Calculated properties

PBEsol+SOC predicts that tetragonal Co1 Ni4 Ru3 (P4/mmm, tetragonal) has a magnetization M of 0.33 Bohr magnetons per atom.

r²SCAN gives monoclinic Mg2 S2 Se1 Te1 Zn2 (Pm, monoclinic) a conduction-band effective mass of 0.21 m_0.